Calculated properties

formula, space group, system, method, result
Ti2Pt2GeSi, R3m, "+2% biaxial strain in the (11-20) plane, other dimensions held", optB88-vdW, theoretical minimum direct energy gap 1.184 eV
PbCuO2, -, free-standing 2D crystal, PBE, frequency of the lowest Γ-point optical mode (negative values denote imaginary frequencies) 132.9 cm-1
Hf2SrPbO6, P4/mmm, with the lattice vectors of BaSrHf2O6, PBEsol, theoretical band gap 3.08 eV
ZnSiN2, P3m1, -, LDA, reciprocal of the direction-averaged inverse hole effective mass 0.678 m₀